According to DFT (PBE), the (101) facet of TlGaTe2 (thallium gallium telluride) in I4/mcm, no. 140 (7.9-Å-thick slab) (remark: doubtful: it includes the strain energy of another functional's geometry) has a surface energy of 0.32 J m⁻². According to PET-OMat-S (machine-learned potential), Hf2NbC3 in Immm, no. 71 has an atomic volume of 12.1 A^3/atom. According to DFT (PBEsol), the H_i[0] defect in ordered AlP0.5As0.5 in P3m1, no. 156 (supercell size: 48 atoms) (remark: doubtful) has a net spin magnetic moment per cell of 0.111 μB and a maximum local spin moment of 0.010 μB. According to rev-vdW-DF2, the (110) surface of MoB4 in Immm (10.2 Å film) has a work function Φ of 5.26 eV.